Calculated properties

Hf<sub>2</sub>IrPt (space group Cmcm, No. 63) was studied in r2SCAN, where its electronic density of states at the Fermi level N(E<sub>F</sub>) equals 0.49 per eV per atom.

Within r2SCAN, Ag<sub>2</sub>La<sub>3</sub>Ru (space group P2/m, No. 10) is found to have an ε<sub>1</sub> at 633 nm of 1.0 and an Im(ε) at 633 nm of 22.